Compound; Case; Theory; Remark; Result
Al(CH3CH(CH2)CH3)2(Me-amd) adsorbed on Al-terminated Ni2Al3(10-11); Me-amd: N,N'-dimethylacetamidinate; rev-vdW-DF2; -; "shortest interfacial N–Al bond, adsorbate N to surface Al 2.02 Å; shortest interfacial C–Al bond, adsorbate C to surface Al 2.05 Å; longest aluminum-carbon bond length in the adsorbate 2.48 Å; max. C-C bond length (adsorbate) 1.55 Å; longest aluminum-nitrogen bond length in the adsorbate 2.00 Å; longest carbon-nitrogen bond length in the adsorbate 1.56 Å"
N(CH₃)₂/RhAl(110) adsorption system (Al/Rh-terminated, 15.8 Al/nm² preadsorbed); cell cross-section 1.01 nm^2; rev-vdW-DF2; the surface itself rearranges; "shortest interfacial N–Al bond, adsorbate N to surface Al 2.00 Å; C–H bond length in the adsorbate 1.10 Å; C–N bond length in the adsorbate 1.48 Å"
CH₃C(CH₃)N on θ-CuAl₂(101), Al/Cu termination; -; rev-vdW-DF2; -; "shortest interfacial N–Al bond, adsorbate N to surface Al 1.86 Å; shortest interfacial N–Cu bond, adsorbate N to surface Cu 2.01 Å; C–C bond length in the adsorbate 1.50 Å; C–N bond length in the adsorbate 1.29 Å"